Computed values

With HSE06 hybrid DFT, we obtain for Hf3Zr9Mo3C13F2 (P1) (far pair) (remark: doubtful: it includes the strain energy of another functional's geometry) a pair association energy (negative favors association) of -0.748 eV. Calculations on Cd₄TeSe₂S (Cm) with HSE06 hybrid DFT yield a harmonic average of the effective mass of holes over crystal directions of 0.335 m0 and an energy relative to the composition-weighted average of Cd₂SeS and Cd₂TeSe in their Pmc21 forms of 14.43 meV per atom. Calculations on a neutral Pt-on-Hf antisite in ScHfPtPd (F-43m) (32-atom cell) with r2SCAN+SOC yield a density of states within about 0.4 eV of the Fermi energy of 0.583 states/eV per atom. Calculations on SnPb₅S₄Se₂ (P-3m1) with r2SCAN meta-GGA (remark: doubtful) yield a conduction-band effective mass of 0.16 m0. With HSE06 hybrid DFT, we obtain for the Co-Ni-Pt compound CoNiPt₂ (P-1) a total magnetic moment per atom of 0.95 μB/atom. Calculations on Zn₂Cd₂La₄SbP₃O₄ (Fmm2) with GGA-PBEsol yield an average distance from P to its 4 nearest neighbors of 2.589 Å. With r2SCAN meta-GGA, we obtain for B substituting for C in Hf4AuC2S (P-6m2) (1 in 8) a unit cell dimension a of 3.348 Å, a cell length c of 12.98 Å, an average distance from the impurity site to the 6 nearest atoms of 2.324 Å and a relative change in mean atomic volume of 0.715 %. With HISS, we obtain for AlTi₄GeN₂ (P-6m2) a density of states within about 0.2 eV of the Fermi energy of 0.330 states/eV per atom. Calculations on Ga₅BAs₆ (Pm) with SCAN+rVV10 yield a photon energy at which the absorption coefficient reaches 10 μm⁻¹ of 2.070 eV, a reflectance at 589 nm of 38.60 %, an index of refraction at 589 nm of 4.215, a 589 nm extinction coefficient of 0.514, an index of refraction at 193 nm of 1.320 and a 193 nm extinction coefficient of 2.743. With HSE06 hybrid DFT, we obtain for the point defect Sb_As (4-fold site) in yttrium copper arsenide YCuAs₂ (C2/m) (substituted fraction x = 1/16) (remark: doubtful: the cell isn't fully relaxed) a substitution energy of 0.62 eV. Calculations on the manganese nickel vanadium oxide MnNiV₂O₇ (C2) with PBEsol+DMFT (remark: not the ground state) yield a largest persistent d-electron local moment in the paramagnet of 4.770 Bohr magnetons and a max. instantaneous d moment of 4.795 Bohr magnetons. Calculations on Se substituting for Te (site 2 of 2) in Y3SnTe2 (C2/c) (1 in 12) with GAM yield a density of states within about 0.4 eV of the Fermi energy of 0.338 states/eV per atom.